Calculated properties

Within r2SCAN, Sn₂Ti₅H₈ in P4/mmm, #123 is found to have an E_form of -0.47 eV per atom.
WBSe₃ in R3m, #160 was studied in r2SCAN+rVV10, where its volume per atom equals 18.9 Å3/atom.
Within r2SCAN, Al₄Be₁₆Rh₃Os in P3m1, #156 is found to have a room-temperature resistivity of 21.2 μΩ-cm.
WSeS in P6̄m2, #187 (temperature: 300) was studied in Boltzmann equation in PET-MAD, on a structure that the potential relaxed and DFT didn't, where its average phonon thermal conductivity at room temperature from Boltzmann transport with an ML potential equals 60.28 W/m·K, its average lattice thermal conductivity without isotope scattering at room temperature from the Boltzmann transport equation with a machine-learned interatomic potential equals 71.10 W/m·K, its MLIP-BTE average phonon linewidth normalized by frequency at room temperature equals 0.27 %, its relative weight of the Wigner coherence term in κ_lat at room temperature (BTE with an ML interatomic potential) equals 0.04 %, its Γ_4ph/Γ_total of heat-carrying modes (300 K, BTE, ML potential) equals 6.0 % and its MFP below which phonons contribute 50% of κ_lat at room temperature (ML potential, BTE) equals 206.8 nm.
Sb₂O₃F₃ in R32, #155 was studied in r2SCAN+rVV10, where its calculated density equals 4.81 g/cc, its energy above the convex hull of competing phases equals 239 meV atom⁻¹, its cohesive energy equals 3.84 eV per atom and its DOS at the Fermi level equals 0.24 per eV per atom.
Within HSE06, AlBe₆CuSe₈ in F4̄3m, #216 is found to have a total magnetic moment per atom of 0.00 Bohr magnetons per atom.
GaMg₂BiO₆ in R3, #146 was studied in HSE06, where its calculated direct gap Eg^dir equals 2.81 eV and its calculated band gap in the presence of spin-orbit coupling equals 2.73 eV.
Within r2SCAN+U, a (011)-oriented surface of TiMnGeO₅ in P1̄, #2 is found to have a surface energy per unit area of 1.03 J/m^2.